Simulation summary

PET-MAD-S 1.6 (machine-learned potential) run on monoclinic RhBa4AsBrCl (P2/m) finished: GH = 15.95 GPa, modulus of elasticity (Hill average) = 40.28 GPa, max. Γ phonon freq. (computed cell) = 152.5 cm-1, ν (Hill average) = 0.262, isotropic aggregate VP = 3.178 km s⁻¹, speed of sound (shear waves, polycrystal) = 1.804 km s⁻¹
PET-MAD-S 1.6 (machine-learned potential) run on monoclinic HfLi2RbCsSe4 (P2) finished: GH = 10.31 GPa, modulus of elasticity (Hill average) = 25.94 GPa, max. Γ phonon freq. (computed cell) = 393.9 cm-1, ν (Hill average) = 0.258, isotropic aggregate VP = 2.695 km s⁻¹, speed of sound (shear waves, polycrystal) = 1.540 km s⁻¹
PET-OMat-S (machine-learned potential) run on orthorhombic Os5MnV4 (Amm2) finished: GH = 110.9 GPa, modulus of elasticity (Hill average) = 287.0 GPa, max. Γ phonon freq. (computed cell) = 293.9 cm-1, ΔH_mix relative to V2Mn3 (I4/mmm) and V2Os3 (I4/mmm) = -34.60 meV per atom, ν (Hill average) = 0.294, isotropic aggregate VP = 5.126 km s⁻¹
PET-MAD-S 1.6 (machine-learned potential) run on monoclinic SrS3 (Pc) finished: GH = 12.81 GPa, modulus of elasticity (Hill average) = 34.23 GPa, max. Γ phonon freq. (computed cell) = 473.4 cm-1, ν (Hill average) = 0.336, isotropic aggregate VP = 4.140 km s⁻¹, speed of sound (shear waves, polycrystal) = 2.058 km s⁻¹
MACE-MPA-0 (machine-learned potential) run on orthorhombic Ru3W (Pmmn) finished: GH = 151.7 GPa, modulus of elasticity (Hill average) = 397.9 GPa, relative energy E_rel (reference: P63/mmc structure) = 31.31 meV per atom, ν (Hill average) = 0.311, isotropic aggregate VP = 6.296 km s⁻¹, speed of sound (shear waves, polycrystal) = 3.296 km s⁻¹
PET-MAD-S 1.6 (machine-learned potential) run on orthorhombic VNbN2 (Pmm2), 1 + 1 superlattice finished: GH = 224.7 GPa, modulus of elasticity (Hill average) = 529.0 GPa, ν (Hill average) = 0.177, isotropic aggregate VP = 8.858 km s⁻¹, speed of sound (shear waves, polycrystal) = 5.548 km s⁻¹, elastic Debye temperature θD = 850.8 K
PET-OMat-S (machine-learned potential) run on rhombohedral ScRbTe2 (R-3m) finished: GH = 17.56 GPa, modulus of elasticity (Hill average) = 43.85 GPa, elastic stiffness c11 = 53.35 GPa, elastic stiffness c12 = 14.68 GPa, elastic stiffness c13 = 18.00 GPa, elastic stiffness c33 = 53.40 GPa
SevenNet-0 (machine-learned potential) run on tetragonal Al2Zn2Sr (I4/mmm) finished: GH = 19.35 GPa, modulus of elasticity (Hill average) = 52.04 GPa, elastic stiffness c11 = 73.51 GPa, elastic stiffness c12 = 35.87 GPa, elastic stiffness c13 = 50.32 GPa, elastic stiffness c33 = 97.66 GPa
PET-OMAD-S (machine-learned potential) run on orthorhombic PdTi2Si2 (Immm) finished: GH = 82.36 GPa, modulus of elasticity (Hill average) = 209.1 GPa, ν (Hill average) = 0.270, isotropic aggregate VP = 6.684 km s⁻¹, speed of sound (shear waves, polycrystal) = 3.754 km s⁻¹, elastic Debye temperature θD = 507.9 K
PET-OMAD-S (machine-learned potential) run on tetragonal AlCdBa (I4/mmm) finished: GH = 16.68 GPa, modulus of elasticity (Hill average) = 41.41 GPa, elastic stiffness c11 = 71.73 GPa, elastic stiffness c12 = -8.34 GPa, elastic stiffness c13 = 19.79 GPa, elastic stiffness c33 = 35.15 GPa
MACE-MPA-0 (machine-learned potential) run on tetragonal MoTa5 (P4/mmm) finished: GH = 46.85 GPa, modulus of elasticity (Hill average) = 131.2 GPa, elastic stiffness c11 = 315.1 GPa, elastic stiffness c12 = 182.1 GPa, elastic stiffness c13 = 173.1 GPa, elastic stiffness c33 = 290.3 GPa
PET-OMat-S (machine-learned potential) run on Zn2CdHgS4 (P-42m) finished: GH = 24.18 GPa, modulus of elasticity (Hill average) = 63.84 GPa, max. Γ phonon freq. (computed cell) = 288.8 cm-1, ΔH_mix relative to Cd3HgS4 (P-43m) and Zn3HgS4 (P-43m) = 5.804 meV per atom, ν (Hill average) = 0.320, isotropic aggregate VP = 4.225 km s⁻¹
PET-OMat-S (machine-learned potential) run on tetragonal Co4Lu3LaSi4 (I4mm) finished: GH = 51.14 GPa, modulus of elasticity (Hill average) = 127.5 GPa, max. Γ phonon freq. (computed cell) = 365.7 cm-1, ΔH_mix relative to LaCoSi (P4/nmm) and LuCoSi (P4/nmm) = 26.37 meV per atom, ν (Hill average) = 0.246, isotropic aggregate VP = 4.335 km s⁻¹
PET-OMat-S (machine-learned potential) run on tetragonal Al2Pt5La (I4/mmm) finished: GH = 48.60 GPa, modulus of elasticity (Hill average) = 131.6 GPa, elastic stiffness c11 = 213.7 GPa, elastic stiffness c12 = 122.0 GPa, elastic stiffness c13 = 121.5 GPa, elastic stiffness c33 = 194.1 GPa
rev-vdW-DF2 run on rhombohedral SiSb2Se4 (R-3m) finished: GH = 27.87 GPa, modulus of elasticity (Hill average) = 67.99 GPa, elastic stiffness c11 = 94.59 GPa, elastic stiffness c12 = 22.07 GPa, elastic stiffness c13 = 23.94 GPa, elastic stiffness c33 = 50.15 GPa
MACE-MPA-0 (machine-learned potential) run on tetragonal Sn2NiSrGe (I4mm) finished: GH = 24.81 GPa, modulus of elasticity (Hill average) = 65.15 GPa, elastic stiffness c11 = 91.67 GPa, elastic stiffness c12 = 37.00 GPa, elastic stiffness c13 = 42.79 GPa, elastic stiffness c33 = 95.34 GPa